Calculations on an isolated sheet of rhombohedral Bi3Se4 (R-3m) (2 layers) with r²SCAN+D4 yield a D(E) averaged from about 0.2 eV below to about 0.2 eV above EF of 0.351 states/eV per atom.